Calculated properties

Q: What does r²SCAN+rVV10 with HSE06 band edges give for V_Te in BiSb₃Te₆ (R3m) (site 3a at 0 0 0.91, in the growth that favours it most) (remark: further charges may be stable)?
A: The defect formation energy ΔH_D,q (q = +2, E_F = E_V) is 0.87 eV, the defect formation energy ΔH_D,q (q = +1, E_F = E_V) is 1.25 eV and the defect formation energy ΔH_D,q (q = 0, E_F = E_V) is 1.46 eV.

Task: estimate the r²SCAN with HSE06 band edges result for O on P's site in GaAlP2 (R3m) (site 3a at 0 0 0.12, in the growth that favours it most).
Answer: defect formation energy ΔH_D,q (q = +1, E_F = E_V) 1.17 eV and defect formation energy ΔH_D,q (q = -1, E_F = E_V) 4.35 eV

Task: estimate the r²SCAN+rVV10 result for a (001) slab of AgCu₂TaSe₄ (P4̄2m) (terminated by a half-occupied layer of Ag, with 2 Se beneath).
Answer: surface energy 0.50 J m⁻²

Task: estimate the HSE06 result for the Hᵢ–V_Ca center in fluorite calcium fluoride (remark: v_Ca–H_i(-3) may not be converged).
Answer: net spin moment at charge -3 0 μB

Task: estimate the HSE06 result for the Zn_Al–Li_Al center in w-aluminum nitride.
Answer: net spin moment at charge -1 2 μB, net spin moment at charge -2 1 μB and net spin moment at charge -3 0 μB

Q: What does RPA+ on r²SCAN's orbitals give for Ag interstitial migration in bulk 2H-tungsten diselenide (q = +1) (remark: this method missed its lab check)?
A: The hopping barrier within the (0 0 1) plane is 0.57 eV.

Task: estimate the r2SCAN result for the V_W–O_S center in 2H-tungsten disulfide (P6₃/mmc) (remark: O_S–v_W(-3) may not be converged).
Answer: transition level ε(3-/2-) measured from the VBM 1.18 eV

Task: estimate the r²SCAN with HSE06 band edges result for Sn_Bi in BiTa₇O₁₉ (P6̄c2).
Answer: transition level ε(-/+) measured from the VBM 2.46 eV and transition level ε(-/+) measured down from the CBM 1.96 eV

Q: What does r²SCAN+rVV10 with HSE06 band edges give for V_Sb in SrZn₂Sb₂ (P3̄m1) (in the growth that favours it most) (remark: further charges may be stable)?
A: The defect formation enthalpy with the Fermi energy at midgap is 2.08 eV.

Q: What does r²SCAN+rVV10 with HSE06 band edges give for Se_P in AgP₁₅ (P1̄) (site 2i at 0.37 0.55 0.63, in the growth that favours it most)?
A: The defect formation enthalpy with the Fermi energy at midgap is 0.30 eV.

Task: estimate the HSE06 result for interstitial I in TmOI (P4/nmm) (remark: further charges may be stable; 4f levels left out).
Answer: transition level ε(-/+) measured from the VBM 2.68 eV and transition level ε(-/+) measured down from the CBM 1.59 eV

Q: What does r²SCAN+U give for a (100) slab of MoO(SO₄) (P1̄) (S-terminated, with O beneath)?
A: The displacement of surface sulfur atoms away from the middle of the slab is 0.03 Å.

Task: estimate the r2SCAN result for a (0001) slab of Ca₃Cu₂Zn₂As₄ (P3̄m1) (Zn-terminated, with As beneath).
Answer: surface energy 0.52 J m⁻²

Q: What does r2SCAN give for a (112̄0) slab of Sc₆MoO₁₂ (R3̄) (Sc-terminated, with O, O, Sc and O beneath)?
A: The displacement of surface scandium atoms away from the middle of the slab is -0.34 Å.

Task: estimate the r²SCAN+U result for a (001) slab of sodium iron trifluoride (NaFeF₃) (Cmcm) (F-terminated, with Fe beneath, from the bulk band edges).
Answer: conduction band minimum below the vacuum level 2.38 eV

Q: What does r²SCAN+rVV10 give for C₁₂H₉Ag₃As₂N₂O₁₂ (P1̄)?
A: The volume is 11.1 Å3/atom.

Task: estimate the r²SCAN+rVV10 result for a (112̄0) slab of CdIn₄As₄S (R3m) (CdIn₄As₄S-terminated, with CdIn₄As₄S beneath).
Answer: displacement of surface cadmium atoms away from the middle of the slab -0.63 Å, displacement of surface arsenic atoms away from the middle of the slab 0.32 Å, displacement of surface indium atoms away from the middle of the slab -0.45 Å and displacement of surface sulfur atoms away from the middle of the slab -0.14 Å

Q: What does r2SCAN give for the (001) surface of CaAl2Se2S2 (Cccm) (ending in half a plane of Ca over Se)?
A: The displacement of surface calcium atoms away from the middle of the slab is -0.74 Å.

Task: estimate the r2SCAN result for a (111) slab of inverse perovskite Yb₃SnO (terminated by a half-occupied layer of O, with Yb₃Sn beneath).
Answer: surface energy 1.15 J m⁻²

Q: What does r²SCAN+U give for a random substitutional alloy of Ti₀.₆₅V₀.₃₅O₂ (Pnma)?
A: The average sphere-integrated spin moment magnitude per V atom is 0.78 μB.

Q: What does r²SCAN with HSE06 band edges give for S vacancy in 15R-ZnS (R3m) (site 3a at 0 0 0.58)?
A: The transition level ε(0/2+) measured from the VBM is 1.58 eV, the transition level ε(0/2+) measured down from the CBM is 1.84 eV, the transition level ε(-/0) measured from the VBM is 2.97 eV, the transition level ε(-/0) measured down from the CBM is 0.45 eV, the transition level ε(2-/-) measured from the VBM is 2.98 eV and the transition level ε(2-/-) measured down from the CBM is 0.44 eV.

Q: What does r2SCAN give for the dilute limit of Sr doping in orthorhombic nickel monosilicide (Pnma) (remark: it replaces Si; with a chemical potential of -0.31 eV for the replaced atom)?
A: The solution energy referenced to the solute's elemental chemical potential is 2.85 eV.

Task: estimate the HSE06 result for a random substitutional alloy of Cu₂ZnGeS₃Se (I4̄2m).
Answer: calculated VBM–CBM gap 1.41 eV

Task: estimate the HSE06 result for the Hᵢ–B_N center in h-boron nitride.
Answer: net spin moment at charge +1 0 μB, net spin moment at charge 0 1 μB and net spin moment at charge -1 0 μB